{"formula": "slab model of the monoclinic Hf0.5Zr0.5O2 (-101) surface (P21/c, free-standing, 8 cation layers)", "case": "alternate-plane Hf/Zr ordering, N-for-O substitution at 1 × (2 for 3) per 35 Å² of each face", "xc": "r²SCAN+rVV10", "remark": "not checked against measurements", "surface excess stress parallel to the cell edge of length 5.21 Å (positive values indicate tension) [N/m]": -0.34, "surface stress f⊥ (perpendicular to the 5.21 Å cell edge, positive for tension) [N/m]": 0.28, "shear surface stress abs(f12) (axis 1 along the 5.21 Å lattice vector) [N/m]": 0.00}